Calculations on the reaction O-H* + AlMe3 → O-AlMe2* + CH4 (first ligand exchange) on hydroxylated m-HfO$_{2}$($\bar{1}$11) surface bearing 2.3 terminal and 2.3 bridging OH plus 2.3 H$_{2}$O per nm² (1.31 nm² cell) with rev-vdW-DF2//r2SCAN+rVV10 (remark: r2SCAN+rVV10 missed its lab check on barriers) yield a ΔE$_{TS}$ with reactants at infinite separation as reference of -0.89 eV and a reverse activation barrier measured from the adsorbed final state of 2.13 eV. With r2SCAN+rVV10, we obtain for the reaction Si-H + HBr → Si-Br + H2 of one molecule with one Si-H bond in hydrogenated amorphous silicon carbonitride (SiCN:H) with 21% H (modelled as Si46N32C26H28) (at one 1.49 Å bond picked for a low transition state, with the attacked Si bonded to H at 1.49, N at 1.81, C at 1.94 and C at 2.13 Å, and the leaving H to 1 Si) (remark: barely checked against measurements; the glass is a bond-switching model; this glass's gap and easiest reactions may be those of defects; probably about 0.2 eV too low, to judge by coupled cluster on molecules; the highest of 2 saddles) a ΔE‡ (relative to the separated gas molecule and glass) of 0.03 eV and an E$_{TS}$ − E(lowest state of the molecule beside the bond) of 0.56 eV. With rev-vdW-DF2 on r2SCAN+rVV10 geometries, we obtain for the reaction Si-O + HBr → Si-Br + H-O of one molecule with one Si-O bond in amorphous HfSiO$_{4}$ network (at one 1.62 Å bond picked as typical, with the attacked Si bonded to 4 O, and the leaving O to 2 Si at an angle of 138° to the bond) (remark: barely checked against measurements; a learned potential made the glass; probably about 0.2 eV too low, to judge by coupled cluster on molecules; the search is unsure in glasses with a metal) a ΔE‡ (relative to the separated gas molecule and glass) of 2.06 eV and an E$_{TS}$ − E(lowest state of the molecule beside the bond) of 1.75 eV. With r2SCAN+rVV10, we obtain for the reaction SiH2(g) + Cl* → SiH2Cl* (insertion in a surface bond) at a surface Ge atom on Ge(001)-(2×1)-Cl surface (2.56 nm² cell) (remark: not checked against measurements; a barrierless path may exist; a lower path may exist; a structure isn't fully relaxed; other bonds change too) a ΔE$_{TS}$ with reactants at infinite separation as reference of -1.00 eV.